PET-OMAD-S (machine-learned potential) predicts that rock-salt YN in Fm-3m (+2% uniaxial strain along [001], other dimensions held) has an elastic strain energy of 5.348 meV atom⁻¹ and a σ_uniaxial (tensile > 0) of 5.774 GPa.

PET-OMat-S+D3(BJ) (machine-learned potential) predicts that H11Na2O8P in Pmn21 (uniaxial strain ε = +3% along [100]) has an elastic strain energy of 1.200 meV atom⁻¹ and a σ_uniaxial (tensile > 0) of 1.273 GPa.

SevenNet-l3i5 (machine-learned potential) gives CsOsF6 in R-3m (+1% uniaxial strain along [1-100]) an elastic strain energy of 0.154 meV atom⁻¹ and a σ_uniaxial (tensile > 0) of 0.248 GPa.

PET-OMat-S+D3(BJ) (machine-learned potential) predicts that AlBiO3 in C2/m (-1% equibiaxial strain in (001)) has an elastic strain energy of 1.072 meV atom⁻¹ and a mean biaxial stress (tension positive) of -1.417 GPa.

PBEsol gives AuAgPd2In2 in P3m1 (+1% biaxial strain in the (0001) plane) (remark: doubtful) an elastic strain energy of 2.852 meV atom⁻¹.

PBEsol predicts that lanthanum fluoroselenide in P63/mmc (+1% equibiaxial strain in (0001)) has an elastic strain energy of 2.471 meV atom⁻¹ and a mean biaxial stress (tension positive) of 2.045 GPa.

PET-OMat-S (machine-learned potential) gives NbSn2 in Fddd (+1.6% biaxial (001) strain at constant perpendicular cell length) an elastic strain energy of 7.905 meV atom⁻¹ and a mean biaxial stress (tension positive) of 3.327 GPa.

PET-OMat-S+D3(BJ) (machine-learned potential) predicts that osmium(IV) chloride in Cmmm (+2% biaxial (001) strain at constant perpendicular cell length) has an elastic strain energy of 0.734 meV atom⁻¹ and a mean biaxial stress (tension positive) of 0.314 GPa.

r2SCAN gives Cs2F6Tc in P-3m1 (+0.75% shear deformation between [1-100] and [0001]) an elastic strain energy of 0.060 meV atom⁻¹ and a stress in shear of 0.108 GPa.

LDA predicts that Ge2TeSe in P4/mmm (-1% uniaxial strain along [110]) has an elastic strain energy of 1.598 meV atom⁻¹ and a σ_uniaxial (tensile > 0) of -2.100 GPa.

MEAM (force field) predicts that Ni2Al3 in I4/mmm (+2.4% uniaxial strain along [100], other dimensions held) has an elastic strain energy of 3.210 meV atom⁻¹ and a σ_uniaxial (tensile > 0) of 3.281 GPa.

PET-MAD-S 1.6 (machine-learned potential) gives HfIn2MgO6 in R-3 (uniaxial strain ε = -1.5% along [1-100]) an elastic strain energy of 1.907 meV atom⁻¹ and a σ_uniaxial (tensile > 0) of -3.256 GPa.